{"compound": "monoclinic hafnium oxide", "system": "Ta_Hf–N_i, charge +1, spin 1/2, about C1 symmetry, nucleus: Ta with 7 O at 2.00 to 2.27 Å and 1 N at 2.10 Å, part of the defect, 2.1 Å from the atom with the most spin", "method": "HSE06", "remark": "transition-metal guests' couplings missed their lab check; this charge is never the stable one; the isotropic part lacks core polarization; in a test radical the isotropic part was over 25% off the all-electron value", "axial ¹⁸¹Ta hyperfine coupling b (A∥ = a + 2b) [MHz]": 1.72}
{"compound": "MgZnO2(Pmc21):Sn_Zn 12.5%, 2.6×10²¹ cm⁻³", "system": "ordered alloy supercell, periodic charge-neutral doping, pristine r2SCAN lattice constants, SOC not included", "method": "r2SCAN", "remark": "not checked against measurements; the host is distorted throughout the cell", "mean energy of the Sn p level in the conduction band (above the valence band edge) [eV]": 5.42, "bottom of the Sn p level in the conduction band (above the valence band edge) [eV]": 4.77, "top of the Sn p level in the conduction band (above the valence band edge) [eV]": 6.94, "filling of the Sn p level in the conduction band [%]": 0.0, "share on Sn of the Sn p level in the conduction band [%]": 31}
{"compound": "Si-H bond oxidation by H2O2 in water (SiGe cluster model SiH(GeH3)(OH)-H)", "system": "1 M etchant, +3 explicit H2O, multi-step oxidation", "method": "LC-ωPBE-D3(BJ)/SMD//B3LYP-D4", "remark": "this method missed its lab check; in ωB97M-V/SMD it lies below a neighboring minimum, so is no barrier from that side", "Gibbs energy of the first transition state relative to the separated reactants (Si-O forms and 2 H transfers, 25 °C) [kJ/mol]": 76.1}
{"compound": "Ti2AlC", "space_group": "P63/mmc", "system": "Ar trapped at a vacancy of Al", "method": "RPBE on rescaled r2SCAN geometries", "remark": "not checked against measurements", "log10 of the vacancies per host atom needed to trap half of the Ar (100 °C)": -49.5, "log10 of the vacancies per host atom needed to trap half of the Ar (400 °C)": -28.0, "log10 of the vacancies per host atom needed to trap half of the Ar (800 °C)": -18.1}
{"compound": "Os2Al3", "space_group": "I4/mmm", "system": "chemical (antisite) disorder, Bragg–Williams order parameter 0.75, with 1 for perfect order and 0 for complete disorder, initialized ferromagnetically", "method": "PBEsol", "rough share of the projected density of states at the Fermi level (on Al) [%]": 7}
{"compound": "NiSi2 (nickel disilicide)", "space_group": "Fm-3m", "system": "Re_Ni center, element-rich limits at μi = μi(pure element) or where a vacancy formation energy reaches zero, other compounds neglected", "method": "PBEsol on r2SCAN geometries", "remark": "not checked against measurements", "solution energy (Ni-rich, Re from bulk Re) [eV]": 0.77, "solution energy (Si-rich, Re from bulk Re) [eV]": -0.59}
{"compound": "Si dangling bond (backed by three C) with added NH2 near the interface of nitrided SiO2 on the polar faces of 4H-SiC", "system": "4H-SiC (0001) Si-face/SiO2 after nitridation, interface 1, 0.7 Å into the 4H-SiC", "method": "HSE06", "remark": "one site in one model; a metastable level; a lower structure may be missing; the passivant also bonds to other atoms; its rebonding leaves an atom further out short of a bond; its depth differs with its charge; this method missed its lab check", "transition level above valence band of 4H-SiC (+2/+1) [eV]": 1.64}
{"compound": "anatase (titanium dioxide)", "system": "Bi_Ti center, total spin moment of 0 μB in the +1 charge state and 1 μB in the 0 charge state", "method": "r2SCAN", "remark": "one charge is never the lowest (negative U); this method missed its lab check", "transition level above valence band (+1/0) [eV]": 2.12, "transition level below conduction band (+1/0) [eV]": 0.40}
{"compound": "α-cristobalite SiO2(101) with 4.9 × 10¹⁴ F atoms/cm²", "system": "recoil ejection of SiF from the surface, kick 50° from the outward normal at a random open azimuth to the group SiF as a whole, which has 3 Si-O bonds to the surface and whose Si lies 1.45 Å below the highest atom, 1.63 nm² cell at 0 K, one trajectory after a recoil of 29.55 eV", "method": "r2SCAN molecular dynamics", "rise of the SiF (at 90.76 fs) [Å]": 3.51}
{"compound": "amorphous InGaZnO4", "system": "Zn atom (bonded to 4 O; 3.66 Å from the defect) at an O vacancy with one H 4.0 Å away (charge -1; as H on metal; the missing O was bonded to 1 In, 1 Ga and 1 Zn; the metals nearest to the vacant site are Ga at 1.4 Å, In at 1.7 Å, Zn at 2.2 Å, Zn at 3.3 Å and In at 3.5 Å)", "method": "r2SCAN", "remark": "not checked against measurements; a learned potential made the glass; metals trap two of the electrons, and in HSE06 such forms are almost never as stable as charge +1; without the cell's charged background, about 0.2 eV higher per unit of positive charge; with the core hole its sign may differ", "initial-state Zn 1s binding-energy shift (relative to its element's mean in the defect-free film) [eV]": 0.40, "initial-state Zn 1s binding-energy shift (relative to the same atom without the defect) [eV]": 0.13}
{"compound": "HfZrO4 (HZO)", "space_group": "Pc", "system": "Y_Zr–V_O, at an O site coordinated by 1 Hf and 2 Zr (mean distance 2.11 Å), magnetic moment 1 μB in charge state 0 and 0 μB in charge state -1, metastable configuration in charge state -1", "method": "r2SCAN", "remark": "the pair isn't bound at some charges", "mass-weighted displacement ΔQ between the charge states (0/-1) [amu^½ Å]": 2.18, "largest displacement of an atom between the charge states (0/-1) [Å]": 0.11}
{"compound": "alpha-SnO", "space_group": "P4/nmm", "system": "Na on Sn's site next to Y on Sn's site, charge 0, atom: Y with 4 O at 2.16 to 2.24 Å, part of the defect", "method": "r2SCAN ΔSCF", "remark": "such values missed their lab check, which had only other elements", "initial-state part of the Y 3d shift (relative to Y on Sn's site at charge +1) [eV]": -0.43}
{"compound": "GaP (F-43m) at 6.25% Se occupancy of the P site (1.5×10²¹ Se atoms per cm³)", "system": "periodic dopants in the neutral charge state, lattice vectors of the r2SCAN-relaxed undoped host, spin-orbit effects omitted", "method": "TASK on r2SCAN geometries", "remark": "the same calculation in HSE06 missed its lab check; the sampled k-points may miss some valleys", "optical effective mass (undoped host with as many electrons in jellium) [m_e]": 0.395, "unscreened plasma energy (undoped host with as many electrons in jellium) [eV]": 2.32}
{"compound": "clean Ge(100)-p(2×2) surface with asymmetric dimers", "system": "C atom (bonded to O and 2 Co) of intact adsorbed dicobalt hexacarbonyl tert-butylacetylene, surface coverage 0.78 nm⁻²", "method": "r2SCAN+rVV10", "remark": "partly dissociated, with a bond stretched by over 18%", "bond length C-O [Å]": 1.16, "shortest bond length C-Co [Å]": 1.87, "longest bond length C-Co [Å]": 2.03, "height above the adsorbate-free surface's top heavy atom [Å]": 3.9}
{"compound": "gaseous SnCl3(OtBu)", "system": "name: (tert-butoxo)trichlorotin", "method": "binary-encounter-Bethe (BEB) theory on G0W0 levels//ωB97X-D3(BJ)", "remark": "not checked against measurements", "total electron-impact ionization cross section at 100 eV [Å²]": 25.3, "total electron-impact ionization cross section at 200 eV [Å²]": 19.8, "total electron-impact ionization cross section at 500 eV [Å²]": 11.5, "total electron-impact ionization cross section at 1000 eV [Å²]": 6.91}
{"compound": "IrAl growth by thermal ALD (Ir(CH2CHCH2)(CO)3 → Al(CH3CH(CH2)CH3)3) on IrAl(110) with Al/Ir termination", "system": "doses: 10 Pa for 2 s then 100 Pa for 10 s, with 5 s purges", "method": "a mean-field microkinetic model on r2SCAN+rVV10//rev-vdW-DF2 (worse than guessing on published processes)", "remark": "this model missed its lab check; growth from the precursor alone may be false; the model has no sink for the precursor's carbon, so any that stays limits growth; unlimited, CVD-like growth from an endless supply of gas, off the film's composition, with solid C favoured; the co-reactant alone keeps depositing its own metal", "net Al growth per cycle (400 °C) [atoms/nm²]": 3.7}